Computed values

r²SCAN predicts that Al₂GaIn₃N₆ [P1] has a relative energy taking the Pm atomic ordering with 50% unlike-species pairs as zero of -0.530 meV per atom. GGA-PBEsol predicts that Al₅Ga₃N₈ [P1] (P1 site ordering, fraction of unlike pairs = 58%) has a relative energy taking the Pm atomic ordering with 50% unlike-species pairs as zero of -2.367 meV per atom.